Calculated properties

* Mg2Si in Fm-3m, +3% biaxial strain in the (110) plane, other dimensions held: PBEsol+D3(BJ) ΔE vs. the undeformed cell 16.59 meV/atom, average in-plane normal stress (+ tensile, − compressive) 4.076 GPa
* ZrNbCGa in P-3m1: HSE06 E_form -0.77 eV per atom
* zinc-blende beryllium oxide, external pressure of 8 GPa: PET-OMat-S+D3(BJ) (machine-learned potential) orientation-averaged phonon thermal conductivity at 300 K 370.7 W m-1 K-1, average lattice thermal conductivity of the isotopically pure crystal at 300 K 378.0 W m-1 K-1 [measured: BeO (wurtzite, P63mc) at ambient pressure: thermal conductivity 250 W/(m K) (ceramic)]
* trigonal ZnHfN2 in P3m1, No. 156: AM05 calculated band gap 2.25 eV
* rhombohedral InGeTe2 in R-3m, No. 166: optB86b-vdW mean atomic volume 28.5 Å3/atom
* Cd2SSe in I41/amd: CHGNet 0.3.0 (machine-learned potential) (remark: without LO-TO splitting) highest-frequency Γ mode without LO–TO splitting 155 cm^-1
* rhombohedral CaZnPH in R-3m, No. 166: PBEsol Debye characteristic temperature from elastic data 490.5 K
* monoclinic MnSnS4 in P2/m, No. 10, +3% shear, axes [010] and [001]: vdW-DF-C09 average DOS within approximately ±0.2 eV of the Fermi level 0.150 states/eV per atom, spin polarization near EF -9.06 %, highest spin magnetic moment among all atomic sites 2.864 μ_B
* trigonal ScTlGeBr6 in P312, No. 149: LDA (remark: doubtful) electron effective mass 2.23 m_0
* cubic Hf3TaO in Pm-3m, No. 221, uniaxially strained by +4.5% along [110]: r²SCAN min. optical phonon freq. at Γ (imag. as negative) 94.04 cm^-1
* orthorhombic Cu2SiSe3 in Imm2, No. 44, external pressure of 0.5 GPa: r²SCAN cell parameter a 3.879 Å, b lattice parameter 11.52 Å, c-axis lattice parameter 5.523 Å, volumetric mass density 5.275 g/cm³, mean distance to the closest neighbouring atom 2.322 Å, shortest Si–X distance (X in the first shell) 2.256 Å [measured: Cu2SiSe3 (β, monoclinic, Cc) at ambient pressure: density 5.15 g/cm³]
* trigonal HfZr3CN3 in P3m1, No. 156: SevenNet-l3i5 (machine-learned potential) E_form -1.46 eV per atom
* orthorhombic VMnIrNi in Pmmm, No. 47: LDA (remark: doubtful) calculated band gap 0.00 eV
* trigonal Al3AsSb2 in P3m1, No. 156, external pressure of 0.5 GPa: PBEsol+D3(BJ)+SOC calculated minimum vertical band gap 0.187 eV
* AlSb3Nb4O16 in P1: r²SCAN (remark: without LO-TO splitting) highest-frequency Γ mode without LO–TO splitting 938 cm^-1
* cubic MgZn3Te4 in P-43m, No. 215: PET-OMat-S (machine-learned potential) mean atomic volume 30.8 Å3/atom